Computed values

r2SCAN predicts that SrDy2CuO5 (Pnma) has a net moment without 4f moments of 0.00 μB per formula unit. r2SCAN predicts that ErFe5P3 (Pnma) has a net moment without 4f moments of 0.00 μB per formula unit. r2SCAN gives Sm<sub>2</sub>Cu(SO<sub>4</sub>)<sub>2</sub>(TeO<sub>3</sub>)<sub>2</sub> (P-1, no. 2) a net moment without 4f moments of 0.00 μB per formula unit. r2SCAN gives NdCrAsO (P4/nmm, no. 129) a net moment without 4f moments of 0.00 μB per formula unit. r²SCAN+rVV10 gives Cs2Er2US6 (C2/m) a net moment without 4f moments of 0.00 μB per formula unit. r²SCAN+rVV10 predicts that Tl3Tm3US8 (R-3m) has a net moment without 4f moments of 0.00 μB per formula unit. r²SCAN+U predicts that samarium iron garnet (Sm<sub>3</sub>Fe<sub>5</sub>O<sub>12</sub>) has a net moment without 4f moments of 5 μB per formula unit and a magnetisation without 4f moments of 0.24 T. r2SCAN predicts that Tb<sub>2</sub>FeSi<sub>2</sub> (C2/m, no. 12) has a net moment without 4f moments of 0.00 μB per formula unit.